formula  case  functional  remark  result
otherwise H-saturated Si(110)  reaction GeH3Cl(g) → GeH3* + Cl* (dissociative adsorption) at two bonded surface atoms (bare Si and bare Si), periodic surface cell, 1.25 nm²  transition-state theory on HSE06-D3(BJ)//r2SCAN+rVV10 with a ωB97M-V cluster correction  r2SCAN+rVV10 missed its lab check on barriers  log k (base 10, s⁻¹) referenced to the adsorbed state, T = 800 °C 11.5; log k (base 10, s⁻¹) referenced to the adsorbed state, T = 1000 °C 11.6
otherwise H-covered Si(001)-2×1 with rebonded SB steps  reaction SiHCl3(g) → SiHCl2* + Cl* (dissociative adsorption) at two neighbouring rebonded atoms at a step's foot (bare Ge and bare Ge), 4.73 nm² cell  transition-state theory on r2SCAN+rVV10  this method missed its lab check on barriers  log k (base 10, s⁻¹) referenced to the adsorbed state, T = 800 °C 10.7; log k (base 10, s⁻¹) referenced to the adsorbed state, T = 1000 °C 10.9
α-quartz SiO2(0001) with 9.7 geminal silanols per nm²  etch step (*O)2Si(OH)2 + HF(g) + H2O(g) → (*O)2SiF(OH) + H2O(g) + H2O(g) (HF replacing OH, with H2O as the proton's relay), 1.44 nm² cell  transition-state theory on ωB97M-V//r2SCAN+rVV10 with a CCSD(T) cluster correction  r2SCAN+rVV10 missed its lab check on barriers; the products lie above the transition state  common logarithm of the elementary-step rate constant in s⁻¹ at 25 °C, referenced to the adsorbed state -3.6; common logarithm of the elementary-step rate constant in s⁻¹ at 250 °C, referenced to the adsorbed state 2.5; common logarithm of the elementary-step rate constant in s⁻¹ at 600 °C, referenced to the adsorbed state 5.8
OH-terminated amorphous Al2O3 (7.2 OH/nm²)  reaction O-H* + HfCl4 → O-HfCl3* + HCl (first ligand exchange), periodic surface cell, 1.11 nm²  transition-state theory on RPBE//r2SCAN+rVV10  r2SCAN+rVV10 missed its lab check on barriers; one patch of a glass that a learned potential made; other bonds change too; the products lie above the transition state; the saddle may be that of another motion  log k (base 10, s⁻¹) referenced to the adsorbed state, T = 100 °C 7.2; log k (base 10, s⁻¹) referenced to the adsorbed state, T = 200 °C 8.8; log k (base 10, s⁻¹) referenced to the adsorbed state, T = 300 °C 9.9; log k (base 10, s⁻¹) referenced to the adsorbed state, T = 400 °C 10.6
Si3N4 (amorphous, surface NH2: 4.3 nm⁻², surface NH: 4.3 nm⁻²)  etch step (*N)SiF3 + HF(g) + H2O(g) → *NH + H2O(g) + SiF4(g) (HF breaking the last Si-N back bond, with H2O as the proton's relay; once the site has reacted with 2 HF; the site also has a dative bond to *NH2), attack on the 1.72 Å bond of Si, initially 1.61, 1.61 and 1.63 Å from its three F neighbours and 1.72 and 2.15 Å from its two N neighbours, 1.16 nm² slab cell  transition-state theory on rev-vdW-DF2//r2SCAN+rVV10  r2SCAN+rVV10 missed its lab check on barriers; a higher saddle may lie on the way; its edge-sharing tetrahedra may be unusually reactive; one patch of a glass that a learned potential made; one site of one small amorphous model; the surface is metastable, as it has a lower form  decadic logarithm of the barrier-crossing rate constant in s⁻¹ from the adsorbed state at 25 °C -9.3; decadic logarithm of the barrier-crossing rate constant in s⁻¹ from the adsorbed state at 250 °C -0.4; decadic logarithm of the barrier-crossing rate constant in s⁻¹ from the adsorbed state at 600 °C 4.4